First-principles data

AlCr₄V in F4̄3m, neutral point defect v_V, 24-atom supercell by r²SCAN → mean outward NN displacement Δr around the defect 0.004 angstrom, largest host-atom relaxation distance 0.014 angstrom
Ti₂WNbO₈ in Cmm2, neutral point defect V_O (site 1 of 4), 24-atom supercell by r²SCAN → mean outward NN displacement Δr around the defect -0.007 angstrom, largest host-atom relaxation distance 0.268 angstrom
Sn₅Si₇ in Pmm2, neutral point defect V_Si (site 5 of 7), 24-atom supercell by r²SCAN → mean outward NN displacement Δr around the defect -0.215 angstrom, largest host-atom relaxation distance 0.301 angstrom
BiCuAuIn in P3m1, neutral point defect In_Bi, 36-atom supercell by r²SCAN → mean outward NN displacement Δr around the defect -0.056 angstrom, largest host-atom relaxation distance 0.061 angstrom